Computed values

Q: What does DD-PBE0 give for H interstitial in low-density amorphous InGaZnO$_4$ (4.75 g/cm³) (N = 168 atoms, sample 3) (remark: a learned potential made the glass; not checked against measurements)?
A: The energy below the CB edge at which the formation energies of the most stable +1 site and the most stable -1 site cross (hydride only for charge -1) is 0.02 eV and the CTL (+1/-1) depth from the CBM, most stable site at each charge is 0.13 eV.

Task: estimate the DD-PBE0 result for fluorine incorporated in place of oxygen in an amorphous In-Ga-O network (In-to-Ga ratio of 2 to 1) (at an O position whose bonds measured 1.85 and 1.87 Å to Ga and 2.30 Å to In before the defect was introduced) (remark: a learned potential made the glass; not checked against measurements; one site in one model; may include the glass's own relaxation).
Answer: (+/-) charge transition level below the CBM -0.95 eV

Task: estimate the DD-PBE0 result for chlorine incorporated in place of oxygen in an amorphous Ga-Zn-O network (Ga-to-Zn ratio of 2 to 1) (on a host O site, original nearest neighbours Ga (1.85 Å), Ga (2.03 Å), Zn (2.12 Å) and Zn (2.15 Å)) (remark: a learned potential made the glass; not checked against measurements; one site in one model).
Answer: (+/-) charge transition level below the CBM 0.16 eV

Q: What does DD-PBE0 give for H_i defect in amorphous In-Ga oxide, cation ratio In:Ga = 3:1 (N = 180 atoms, sample 5) (remark: a learned potential made the glass; not checked against measurements)?
A: The energy below the CB edge at which the formation energies of the most stable +1 site and the most stable -1 site cross (hydride only for charge -1) is -0.95 eV and the CTL (+1/-1) depth from the CBM, most stable site at each charge is -0.52 eV.